rev-vdW-DF2//r2SCAN+rVV10 gives the reaction MoCl5 → MoCl4* + Cl* at a full inhibitor layer of pivalic acid (bound by tBuCOOH → C5H9O2* + ½ H2; 3.9 per nm²), less one molecule per cell, on clean TiN(100) (1.78 nm² supercell) (remark: not checked against measurements) a ΔE‡ relative to the separated reactants of -0.59 eV and a ΔETS = ETS(with inhibitor) − ETS(without inhibitor), best site on each surface of 4.23 eV.

r2SCAN+rVV10 gives the reaction Ru(chd)(CO)3 → C9H7O3Ru* + H* (by C-H scission; Ru(chd)(CO)3 = tricarbonyl(1,3-cyclohexadiene)ruthenium) at a full inhibitor layer of butanal (bound by butanal → C4H7O* + ½ H2; 3.8 per nm²), less one molecule per cell, on clean (0001) surface of ruthenium (1.57 nm² supercell) (remark: not checked against measurements; an unconfirmed saddle; the inhibitors move aside, over an unknown barrier) a ΔE‡ relative to the separated reactants of -0.28 eV, an ETS − EIS, with the adsorbed state as initial state (IS) of 0.45 eV and a ΔETS = ETS(with inhibitor) − ETS(without inhibitor), best site on each surface of 2.70 eV.